Simulation summary

Sc5Al3 (space group I4/mmm), (100) surface, 10.9 Å film / DFT-HSE06 / calculated electronic band gap 0.0 eV
tetragonal IrCo2Al (110) surface (space group P4/mmm), 7.4 Å thick film / r2SCAN+rVV10 / calculated electronic band gap 0.0 eV
orthorhombic NbNi4 (001) surface (space group Imma), 18.3 Å thick film / HSE12 / calculated electronic band gap 0.0 eV
hexagonal FrYO2 (11-20) surface (space group P63/mmc), 5.3 Å thick film / HISS / calculated electronic band gap 2.9 eV
tetragonal MnNi2Al3 (110) surface (space group P4/mmm), 5.9 Å thick film / HSE12 / calculated electronic band gap 0.0 eV
BaSrTe2 (space group R-3m), (11-20) surface, 9.6 Å film / HSE03 / calculated electronic band gap 2.2 eV
tetragonal HfNb2Si2 (100) surface (space group P4/mbm), 13.6 Å thick film / DFT-HSE06 / calculated electronic band gap 0.0 eV
YScCSe (space group R3m), (11-20) surface, 5.4 Å film / EV93 / calculated electronic band gap 0.7 eV